Computed values

AlP (P-6m2) | HSE06 | calculated bandgap energy: 0.00 eV [experiment: AlP (zinc blende, F-43m): band gap 2.43 eV (298 K)]
monoclinic Ni₂IrTiSi₄ (Pm, monoclinic) | PBEsol | calculated bandgap energy: 0.00 eV
NaLaTi2O6 (Amm2) | HSEsol | calculated bandgap energy: 3.41 eV
orthorhombic MgCaF₄ (Cmmm, orthorhombic) | LDA | calculated bandgap energy: 6.62 eV